Calculated properties

Calculations on the (11-20) BaGaSnH surface (P3m1, No. 156) (t_film = 6.8 Å) with r²SCAN yield an ionization potential of 3.79 eV.
Calculations on a 2D sheet of Po3Bi2 (R-3m, No. 166) (layer number N = 1) with rev-vdW-DF2 yield an ionization potential of 5.10 eV.
With mBEEF, we obtain for a 2D sheet of Mo4Se7S (R3m, No. 160) (thickness of 2 layers) (remark: doubtful) an ionization potential of 5.50 eV.
Calculations on the (11-20) Rb2LiRhH6 surface (P-3m1, No. 164) (t_film = 8.9 Å) with LDA yield an ionization potential of 4.52 eV.
With HSEsol, we obtain for the (001) trirutile-type nickel tantalate surface (t_film = 18.0 Å) an ionization potential of 8.24 eV.
With r²SCAN, we obtain for the (010) Sc3BiS6 surface (P21/m, No. 11) (t_film = 3.8 Å) an ionization potential of 6.53 eV.
With WC, we obtain for the (11-20) KAuCl2 surface (P63/mmc, No. 194) (t_film = 12.4 Å) an ionization potential of 5.61 eV.
Calculations on the (100) surface of Pb2Sn2S3Te (P-1) (6.9 Å film) with HSE (remark: doubtful: the cells may differ in a second way, such as a distortion that only some of them made, so their differences needn't come from the stated change) yield an ionization potential of 4.94 eV.